InGaZnO4 (amorphous, low density, 5.24 g/cm³), In atom (with a share of the trapped electrons; neighbours O at 2.06, 2.14 and 2.17 Å; nearest metal In at 2.84 Å; 1.57 Å from the defect) at an O vacancy with one H 4.2 Å away (charge -1; as H on metal; the missing O was bonded to 2 In and 1 Zn; the metals nearest to the vacant site are In at 1.6 Å, In at 1.8 Å, Zn at 2.2 Å, Zn at 2.6 Å and In at 3.4 Å) / HSE06 ΔSCF on r2SCAN geometries (remark: not checked against measurements; a learned potential made the glass; metals trap two of the electrons, and in HSE06 such forms are almost never as stable as charge +1; without the cell's charged background, about 0.2 eV higher per unit of positive charge) / EB(In 3d) − ⟨EB(In 3d, defect-free film)⟩ -0.50 eV
amorphous In-Ga-Zn oxide (In:Ga:Zn = 1:4:1), In atom (with a share of the trapped electrons; neighbours O at 2.23, 2.33, 2.41 and 2.53 Å; nearest metal Ga at 3.05 Å; 3.9 Å from the defect) at interstitial H (charge -1; as a hydroxyl; nearest metals Ga at 2.3 Å, Ga at 2.5 Å, Ga at 2.5 Å, Ga at 2.6 Å and Ga at 2.7 Å) / r2SCAN ΔSCF (remark: not checked against measurements; a learned potential made the glass; it may ionize in a larger cell; metals trap two of the electrons, and in HSE06 such forms are almost never as stable as charge +1; without the cell's charged background, about 0.2 eV higher per unit of positive charge) / EB(In 3d) − ⟨EB(In 3d, defect-free film)⟩ -0.75 eV
a-In–Ga–Zn–O with cation ratio In:Ga:Zn = 2:1:3, In atom (neighbours O at 2.14, 2.17, 2.20, 2.23, 2.23 and 2.26 Å; nearest metal Zn at 2.98 Å), quenched structure 3, no defects / LAK ΔSCF on r2SCAN geometries (remark: not checked against measurements; a learned potential made the glass) / EB(In 3d) − ⟨EB(In 3d, defect-free film)⟩ -0.06 eV
amorphous In-Zn oxide (In:Zn = 1:5), In atom (with a share of the trapped electrons; neighbours O at 2.13, 2.20, 2.24, 2.39 and 2.42 Å; nearest metal Zn at 2.60 Å; 3.0 Å from the defect) at interstitial H (charge -1; as a hydroxyl; nearest metals Zn at 2.5 Å, Zn at 2.5 Å, Zn at 2.6 Å, Zn at 2.7 Å and In at 2.9 Å) / HSE06 ΔSCF on r2SCAN geometries (remark: not checked against measurements; a learned potential made the glass; it may ionize in a larger cell; metals trap two of the electrons, and in HSE06 such forms are almost never as stable as charge +1; includes a lasting rearrangement of the glass; without the cell's charged background, about 0.2 eV higher per unit of positive charge) / EB(In 3d) − ⟨EB(In 3d, defect-free film)⟩ -0.74 eV
amorphous In-Zn-O with In:Zn = 1:1, In atom (with a share of the trapped electrons; neighbours O at 2.09, 2.10 and 2.18 Å; nearest metal In at 2.96 Å; 3.32 Å from the defect) at interstitial H (charge -1; as a hydroxyl; nearest metals Zn at 2.6 Å, Zn at 2.6 Å, In at 2.7 Å, In at 2.7 Å and Zn at 3.0 Å) / LAK ΔSCF on r2SCAN geometries (remark: not checked against measurements; a learned potential made the glass; it may ionize in a larger cell; metals trap two of the electrons, and in HSE06 such forms are almost never as stable as charge +1; includes a lasting rearrangement of the glass; without the cell's charged background, about 0.2 eV higher per unit of positive charge) / EB(In 3d) − ⟨EB(In 3d, defect-free film)⟩ -0.64 eV
amorphous In-Ga oxide (In:Ga = 1:1), In atom (neighbours O at 2.06, 2.10, 2.16 and 2.21 Å; H at 1.80 Å; nearest metal Ga at 3.14 Å; 1.8 Å from the defect) at an O vacancy holding two H (charge 0; as two H on metals; the missing O was bonded to 3 In and 1 Ga; nearest metals In at 1.9 Å, In at 2.1 Å, Ga at 2.4 Å, In at 2.5 Å and In at 3.9 Å) / HSE06 ΔSCF on r2SCAN geometries (remark: not checked against measurements; a learned potential made the glass) / EB(In 3d) − ⟨EB(In 3d, defect-free film)⟩ -0.20 eV
amorphous In-Zn-O with In:Zn = 5:1, In atom (with a share of the trapped electrons; neighbours O at 2.11, 2.14, 2.19 and 2.27 Å; nearest metal In at 2.87 Å; 4.05 Å from the defect) at interstitial H (charge -1; as a hydroxyl; nearest metals Zn at 2.5 Å, Zn at 2.6 Å, In at 2.7 Å, In at 2.7 Å and In at 2.8 Å) / LAK ΔSCF on r2SCAN geometries (remark: not checked against measurements; a learned potential made the glass; it may ionize in a larger cell; metals trap two of the electrons, and in HSE06 such forms are almost never as stable as charge +1; without the cell's charged background, about 0.2 eV higher per unit of positive charge) / EB(In 3d) − ⟨EB(In 3d, defect-free film)⟩ -0.55 eV
amorphous In-Ga-O with In:Ga = 2:1, In atom (with a share of the trapped electrons; neighbours O at 2.07, 2.12 and 2.22 Å; nearest metal In at 2.86 Å; 3.28 Å from the defect) at interstitial H (charge -1; as a hydroxyl; nearest metals In at 2.6 Å, In at 2.6 Å, In at 2.8 Å, In at 2.9 Å and In at 3.3 Å) / r2SCAN ΔSCF (remark: not checked against measurements; a learned potential made the glass; metals trap two of the electrons, and in HSE06 such forms are almost never as stable as charge +1; without the cell's charged background, about 0.2 eV higher per unit of positive charge) / EB(In 3d) − ⟨EB(In 3d, defect-free film)⟩ -0.55 eV
amorphous In-Ga-O with In:Ga = 3:1, metal atom (of those within 4 Å) whose 1s level changes most at an O vacancy (charge +2) / LAK ΔSCF on r2SCAN geometries (remark: not checked against measurements; a learned potential made the glass; without the cell's charged background, about 0.2 eV higher per unit of positive charge; some sites aren't minima in HSE06; some sites include a lasting rearrangement of the glass) / In 3d BE shift vs. the defect-free film's In mean (lowest of 27 In sites) -0.22 eV / Eb(In 3d, highest of 27 In sites) − Eb(In 3d, defect-free film mean) 0.80 eV / mean In 3d core-level binding-energy shift over the 6 sites bonded to 4 O (relative to the In mean in the defect-free film) 0.53 eV / mean In 3d core-level binding-energy shift over the 16 sites bonded to 5 O (relative to the In mean in the defect-free film) 0.35 eV / mean In 3d core-level binding-energy shift over the 5 sites bonded to 6 O (relative to the In mean in the defect-free film) 0.33 eV
amorphous In-Ga-O with In:Ga = 1:5, In atom (with a share of the trapped electrons; neighbours O at 2.13, 2.20, 2.29 and 2.32 Å; nearest metal Ga at 2.86 Å; 1.69 Å from the defect) at an O vacancy (charge 0; the missing O was bonded to 1 In and 2 Ga; nearest metals Ga at 1.4 Å, In at 1.7 Å, Ga at 2.6 Å, Ga at 3.5 Å and Ga at 3.5 Å) / HSE06 ΔSCF on r2SCAN geometries (remark: not checked against measurements; a learned potential made the glass; includes a lasting rearrangement of the glass) / EB(In 3d) − ⟨EB(In 3d, defect-free film)⟩ -0.73 eV
a-In–Ga–Zn–O with cation ratio In:Ga:Zn = 1:2:1, In atom (neighbours O at 2.08, 2.16, 2.17, 2.23 and 2.27 Å; nearest metal Ga at 2.93 Å; 3.03 Å from the defect) at an O vacancy (charge +2; the missing O was bonded to 1 In, 1 Ga and 1 Zn; nearest metals Ga at 1.9 Å, Zn at 2.1 Å, In at 3.0 Å, In at 3.1 Å and In at 3.4 Å) / HSE06 ΔSCF on r2SCAN geometries (remark: not checked against measurements; a learned potential made the glass; the structure isn't a minimum in HSE06; includes a lasting rearrangement of the glass; without the cell's charged background, about 0.2 eV higher per unit of positive charge) / EB(In 3d) − ⟨EB(In 3d, defect-free film)⟩ 1.14 eV
a-Al2O3/a-In3GaZn2O8 stack, In atom (bonded to 1 H at 2.05 Å and 5 O at 2.09 to 2.30 Å; bonded to the added H; 1.1 Å into the amorphous In3GaZn2O8 from the interface) at an O vacancy with added H (charge +1; 0.8 Å into the amorphous In3GaZn2O8 from the interface) in a stack / r2SCAN ΔSCF on HSE06 geometries (remark: atoms' shifts narrowly missed their lab check; one small model of the interface) / ΔBE(In 3d) vs. the interior mean of defect-free amorphous In3GaZn2O8 0.76 eV
a-In–Ga–Zn–O with cation ratio In:Ga:Zn = 1:3:6, In atom (with a share of the trapped electrons; neighbours O at 2.18, 2.18, 2.28 and 2.34 Å; nearest metal In at 3.16 Å; 2.04 Å from the defect) at an O vacancy (charge 0; the missing O was bonded to 3 In and 1 Zn; nearest metals In at 2.0 Å, Zn at 2.4 Å, In at 2.5 Å, In at 2.5 Å and In at 3.0 Å) / LAK ΔSCF on r2SCAN geometries (remark: not checked against measurements; a learned potential made the glass; it may ionize in a larger cell) / EB(In 3d) − ⟨EB(In 3d, defect-free film)⟩ -0.58 eV
a-In–Ga–Zn–O with cation ratio In:Ga:Zn = 3:1:1, In atom (neighbours O at 2.07, 2.08, 2.10, 2.13 and 2.23 Å; nearest metal Zn at 3.05 Å; 2.74 Å from the defect) at interstitial H (charge +1; as a hydroxyl; nearest metals In at 2.6 Å, Ga at 2.7 Å, In at 2.7 Å, In at 2.9 Å and In at 3.0 Å) / r2SCAN ΔSCF (remark: not checked against measurements; a learned potential made the glass; without the cell's charged background, about 0.2 eV higher per unit of positive charge) / EB(In 3d) − ⟨EB(In 3d, defect-free film)⟩ 0.49 eV
a-In–Ga–Zn–O with cation ratio In:Ga:Zn = 10:1:1, In atom (neighbours O at 2.08, 2.10, 2.16 and 2.17 Å; H at 1.89 Å; nearest metal Ga at 3.22 Å; 1.89 Å from the defect) at two interstitial H from a split H2 (charge 0; as one H on metal and a hydroxyl; the metals nearest to either H are In at 1.9 Å, In at 2.0 Å, In at 2.5 Å, In at 2.6 Å and In at 2.7 Å) / HSE06 ΔSCF on r2SCAN geometries (remark: not checked against measurements; a learned potential made the glass) / EB(In 3d) − ⟨EB(In 3d, defect-free film)⟩ 0.14 eV
amorphous Al2O3 on amorphous InGaZn4O7, In atom (bonded to 6 O at 2.04 to 2.25 Å; 2.6 Å from the defect's centre; 2.0 Å into the amorphous InGaZn4O7 from the interface) at interstitial H (charge +1; 2.1 Å into the amorphous InGaZn4O7 from the interface) in a stack / r2SCAN ΔSCF on HSE06 geometries (remark: atoms' shifts narrowly missed their lab check; one small model of the interface) / In 3d core-level shift relative to the same atom in the defect-free structure 0.47 eV
a-HfO2/a-In2O3 stack, In atom (bonded to 4 O at 2.02 to 2.34 Å and 1 N at 2.17 Å; bonded to the added N; 2.2 Å into the amorphous In2O3 from the interface) at an O vacancy with 2 N in place of 2 O beside it (charge +3; spin moment 1 μB; 1.0 Å into the amorphous In2O3 from the interface) in a stack / r2SCAN ΔSCF on HSE06 geometries (remark: atoms' shifts narrowly missed their lab check; one small model of the interface; the mean of any spin-split line; includes a wider rearrangement of the stack; an unsure alignment; atoms move off their sites; the defect has rebonded away from its first site) / In 3d core-level shift relative to the same atom in the defect-free structure 0.34 eV
a-In–Ga–Zn–O with cation ratio In:Ga:Zn = 2:2:1, metal with a share of the trapped electrons at interstitial H (charge -1; with two electrons trapped on metals) / r2SCAN ΔSCF (remark: not checked against measurements; a learned potential made the glass; without the cell's charged background, about 0.2 eV higher per unit of positive charge; some sites may ionize in a larger cell; some sites aren't minima in HSE06; some sites include a lasting rearrangement of the glass; most sites are probably less stable than at charge +1) / mean In 3d core-level binding-energy shift over the 19 sites bonded to 4 O (relative to the In mean in the defect-free film) -0.40 eV
amorphous In-Zn-O with In:Zn = 2:1, In atom (neighbours O at 2.13, 2.16, 2.18, 2.21 and 2.61 Å; H at 1.81 Å; nearest metal In at 3.24 Å; 1.81 Å from the defect) at interstitial H (charge -1; as H on metal; nearest metals In at 1.8 Å, In at 1.9 Å, In at 3.0 Å, In at 3.4 Å and Zn at 3.7 Å) / HSE06 ΔSCF on r2SCAN geometries (remark: not checked against measurements; a learned potential made the glass; usually not the lowest form at this charge; includes a lasting rearrangement of the glass; without the cell's charged background, about 0.2 eV higher per unit of positive charge) / EB(In 3d) − ⟨EB(In 3d, defect-free film)⟩ 0.10 eV
a-In–Ga–Zn–O with cation ratio In:Ga:Zn = 2:1:2, In atom (with a share of the trapped electrons; neighbours O at 2.23, 2.25, 2.25, 2.27 and 2.35 Å; nearest metal Zn at 2.96 Å; 1.68 Å from the defect) at an O vacancy (charge 0; the missing O was bonded to 2 In and 1 Zn; nearest metals In at 1.7 Å, In at 1.9 Å, Zn at 2.0 Å, Zn at 2.9 Å and Ga at 3.6 Å) / LAK ΔSCF on r2SCAN geometries (remark: not checked against measurements; a learned potential made the glass) / EB(In 3d) − ⟨EB(In 3d, defect-free film)⟩ -0.51 eV